DFT-LDA predicts that cubic AlGa3Te4 (space group Pm-3m) has a density of states within about 0.4 eV of the Fermi level of 0.371 states/eV per atom and a highest zone-centre vibration of the computed cell of 149.5 cm⁻¹.
HSE12s+SOC predicts that orthorhombic Sr2Au3Si (space group Pmm2) has a density of states within about 0.4 eV of the Fermi level of 0.392 states/eV per atom.
HSEsol predicts that orthorhombic LaLuAg2Cu2Zn6 (space group Imm2) ((010) plane strained biaxially by +0.8%) has a density of states within about 0.4 eV of the Fermi level of 0.396 states/eV per atom, an energy relative to the unstrained cell of 1.126 meV/atom and a mean in-plane stress, positive in tension of 1.276 GPa.
optB88-vdW predicts that tetragonal CrSn2 (space group I4/mmm) has a density of states within about 0.4 eV of the Fermi level of 0.651 states/eV per atom.
r2SCAN+SOC gives rhombohedral CaYIr3Rh (space group R3m) a density of states within about 0.4 eV of the Fermi level of 0.748 states/eV per atom and an energy of mixing from CaYIr4 and CaYRh4 in the F-43m structure of -9.842 meV/atom.
GGA-PBEsol predicts that trigonal Ga6N2P3As (space group P3m1) ((0001) plane strained biaxially by +1%) has a density of states within about 0.4 eV of the Fermi level of 0.064 states/eV per atom, an energy relative to the unstrained cell of 2.093 meV/atom and a mean in-plane stress, positive in tension of 1.913 GPa.
HSE predicts that rhombohedral Zr2Mo3Cr (space group R-3m) has a density of states within about 0.4 eV of the Fermi level of 0.477 states/eV per atom and a highest zone-centre vibration of the computed cell of 324.4 cm⁻¹.
vdW-DF predicts that ZrNbWN3 (space group P-3m1) has a density of states within about 0.4 eV of the Fermi level of 0.373 states/eV per atom.
GFN1-xTB (tight binding) predicts that trigonal HfPt4Se9Te (space group P3m1) ((0001) plane strained biaxially by +1.6%) (remark: doubtful: it relaxed to a cell whose proportions differ from the given one's by over 8%) has a density of states within about 0.4 eV of the Fermi level of 0.613 states/eV per atom, an energy relative to the unstrained cell of 2.693 meV/atom and a mean in-plane stress, positive in tension of 1.426 GPa.
r2SCAN+SOC predicts that trigonal TaVN2 (space group P321) has a density of states within about 0.4 eV of the Fermi level of 0.265 states/eV per atom.
SG4 predicts that BaCaMg2Au4Sn2 (space group C222) has a density of states within about 0.4 eV of the Fermi level of 0.500 states/eV per atom and an energy of mixing from BaMgAu2Sn and CaMgAu2Sn in the I-4m2 structure of 6.302 meV/atom.
HSE gives tetragonal CrIr (space group P4/mmm) a density of states within about 0.4 eV of the Fermi level of 0.552 states/eV per atom and a highest zone-centre vibration of the computed cell of 243.0 cm⁻¹.
r²SCAN predicts that tetragonal Ru3RhSn8 (space group P422) has a density of states within about 0.4 eV of the Fermi level of 0.527 states/eV per atom.
DFT-LDA predicts that tetragonal Ir2AuZn3 (space group P4/mmm) has a density of states within about 0.4 eV of the Fermi level of 0.406 states/eV per atom.
HISS predicts that orthorhombic IrGe (space group Pnma) has a density of states within about 0.4 eV of the Fermi level of 0.369 states/eV per atom.
WC predicts that A15 Nb3Ir has a density of states within about 0.4 eV of the Fermi level of 0.777 states/eV per atom.